First-principles data

(2×2)-O/Ru(0001) (0.25 ML, hcp hollow), surface Ru atom (bonded to O and 9 Ru, and to Cl of the adsorbate; 1.1 Å below the adsorbate-free surface's top heavy atom; one of 2 alike) beside the adsorbed product of the step MoO2Cl2 → MoO2Cl* + Cl*, 0.99 nm⁻² coverage by r2SCAN on r2SCAN+rVV10 geometries (remark: the product may have lower forms) => Bader charge of Ru (ground state) 0.34 e, Bader charge of Ru (with the core hole, counting its charge) 0.02 e